At the r²SCAN ΔSCF on r²SCAN+rVV10 geometries level, a surface Zn atom (bonded to 4 O; 1.3 Å below the adsorbate-free surface's top heavy atom; one of 4 alike) beside intact adsorbed HfCp(NMe2)3 on hydroxylated wurtzite ZnO(0001), with 5.6 bridging OH per nm² (coverage 0.92 per nm²) (remark: its lab check passed, but had no case like this; the slab has an unscreened polarization field; partly dissociated, with a bond stretched by over 18%; the slab's own field lowers the top's lines by roughly 0.2 eV against the substrate's; a bond of the surface opens) shows a Zn 2p3/2 BE shift from the substrate line (initial-state part only) of 0.30 eV.